Calculated properties

1. TiN(111) with a monolayer of O occupying the next N sites and an H:O ratio of 1:3 in that layer, versus amorphous SiO₂ with 4.1 OH per nm², initial uptake of MoCl5 with no inhibitor, precursor supplied at 10 Pa: transition-state theory on optB88-vdW//r2SCAN+rVV10 (no better than guessing on published processes) (remark: r2SCAN+rVV10 missed its lab check on sticking probabilities; first steps on ideal surfaces, not a film's selectivity; one patch of a glass that a learned potential made; the slab has a lower form; this approach missed its lab check on selectivity; uptake on SiO2 may be too low) log₁₀ of the uptake-rate ratio of oxidized TiN to SiO₂ at 250 °C 0.0, log₁₀ of the uptake-rate ratio of oxidized TiN to SiO₂ at 400 °C 0.4, log₁₀ of the uptake-rate ratio of oxidized TiN to SiO₂ at 550 °C 1.0